At the rigid-ion Morse (force field) level, MgZnSnO$_4$ (space group Imma) shows a polycrystalline shear modulus in the Voigt-Reuss-Hill approximation of 69.41 GPa, a Young's modulus (Voigt–Reuss–Hill average) of 180.7 GPa, a Poisson's ratio from the Hill-averaged bulk and shear moduli of 0.301, a polycrystalline P-wave velocity of 6.581 km/s, a transverse sound velocity v$_t$ of the polycrystalline aggregate of 3.509 km/s and a Debye characteristic temperature from elastic data of 517.6 K.
At the PET-MAD-S 1.6 (machine-learned potential) level, TaTi$_5$C$_3$N$_3$ (space group P4mm) shows a minimum optical phonon frequency ω$_{min}$ at the Γ point (imaginary modes negative) of 97.75 cm^-1.
At the r2SCAN level, ordered Cs$_{0.25}$Rb$_{0.75}$I$_2$ (space group Cm) shows a Debye characteristic temperature from elastic data of 74.36 K.
According to r2SCAN, Hg2SeTe (space group P3m1) (+1.5% uniaxial strain along [1-100]) has a volume per atom of 33 Å³ per atom.
According to r2SCAN+D3(BJ), Cd$_2$BiSbO$_6$ (space group R-3) has a minimum optical phonon frequency ω$_{min}$ at the Γ point (imaginary modes negative) of 52.25 cm^-1, a mean clamped-ion dielectric constant of 4.945, a direction-averaged n(0) of 2.224 and a n$_e$ − n$_o$ of 0.024.
According to HLE16, tetragonal PbTiO$_3$ has a computed band gap of 1.9 eV.
At the r2SCAN level, Cu$_2$SiS$_2$Te (space group Imm2) (at 8 GPa) shows a longest S bond length in the first coordination shell of 2.233 angstrom and a relative volume variation of -8.274 %.
At the HSE06 level, GaAlB$_2$N$_4$ (space group Cm) ((100)-plane biaxial strain: -2.4%, cell clamped out of plane) shows a computed E$_g$^dir of 5.521 eV.